When the point defect Li_Al in YAG (yttrium aluminium garnet) (at the 24d position, 4 × O at ⟨d⟩ = 1.77 Å) is calculated with r2SCAN with HSE06 band edges + a polaron self-interaction correction (remark: such peaks were too low in GaN), the emission peak if radiative (electron capture at charge -1) is 2.80 eV.

We ran transition-state theory on RPBE//r2SCAN+rVV10 on the reaction Y-O-H* + GaMe3 → Y-O-GaMe2* + CH4 (next cycle's ligand exchange; following O-H* + YCp3 → O-Y(C5H5)2* + CpH and then O-Y(C5H5)2* + H2O → O-Y(C5H5)(OH)* + CpH and then O-Y(C5H5)(OH)* + H2O → O-Y(OH)2* + CpH; the grafted Y is bonded to three O and one OH of the surface) on α-cristobalite SiO2(101) with 4.9 single silanols per nm² (1.63 nm² cell) (remark: r2SCAN+rVV10 missed its lab check on barriers; a surface group had already gained or lost an atom, unlike in the equation; the starting fragment isn't quite the equation's) and found that its log10 of the rate of crossing the barrier in s⁻¹ (from the gas at 1 Torr, per free site, 200 °C) is -7.9, its log10 of the rate of crossing the barrier in s⁻¹ (from the gas at 1 Torr, per free site, 300 °C) is -6.5, its log10 of the rate of crossing the barrier in s⁻¹ (from the gas at 1 Torr, per free site, 400 °C) is -5.5, its log10 of the rate constant of crossing the barrier in s⁻¹ (from the adsorbed state, 100 °C) is -1.1, its log10 of the rate constant of crossing the barrier in s⁻¹ (from the adsorbed state, 200 °C) is 2.0 and its log10 of the rate constant of crossing the barrier in s⁻¹ (from the adsorbed state, 300 °C) is 4.0.

We ran ωB97X-D3(BJ) on the vapor-phase ligand metathesis of RuHCl(CO)3 with AlH3 giving RuH2(CO)3 and AlH2Cl and found that its Ru-H distance (new bond in the first product) is 1.54 Å, its Ru-H Mayer bond order (new bond in the first product) is 0.90, its Hirshfeld charge on the Ru in the first product is 0.21 e, its Al-Cl distance (new bond in the second product) is 2.10 Å, its Al-Cl Mayer bond order (new bond in the second product) is 1.18 and its Hirshfeld charge on the Al in the second product is 0.52 e.

When an O atom (of a hydroxyl; neighbours Ga at 1.94 Å (which has 5 O), In at 2.31 Å (6 O); H at 0.968 Å; 0.97 Å from the defect) at interstitial H (charge +1; as a hydroxyl; nearest metals Ga at 2.4 Å, Ga at 2.6 Å, In at 2.8 Å, In at 3.1 Å and Zn at 3.3 Å) in InGaZnO4 in a low-density amorphous state at 5.24 g/cm³ (1 eV broadening, energies calibrated against the measured ZnO peak) is calculated with r2SCAN with a full core hole (remark: not checked against measurements; a learned potential made the glass; includes a lasting rearrangement of the glass), the peak cross-section of the O K-edge absorption (1st of 4 peaks) is 1.54 Mb, the peak cross-section of the O K-edge absorption (2nd of 4 peaks) is 0.94 Mb, the peak cross-section of the O K-edge absorption (3rd of 4 peaks) is 0.85 Mb and the peak cross-section of the O K-edge absorption (4th of 4 peaks) is 0.41 Mb.